DFT results

[DFT (PBEsol)] Mo_Al at the Σ3 (112)[1-10] STGB in CsCl-type IrAl, one solute atom per 0.88 nm² (remark: not checked against measurements): solute segregation energy to the energetically preferred site from a substitutional site in bulk IrAl (negative if bound) = -1.14 eV
[r2SCAN meta-GGA] Si in place of Ir at the IrAl(110) / TaN(0001) (WC-type, Ta-terminated) coincidence interface, one solute atom per 1.14 nm², matched at 9:16 surface cells, rotated by 5.9°, TaN strained by -0.4% and -4.2% (remark: not checked against measurements; an idealized interface, with no sites tried inside the TaN): solute segregation energy to the energetically preferred site from a substitutional site in bulk IrAl (negative if bound) = -1.51 eV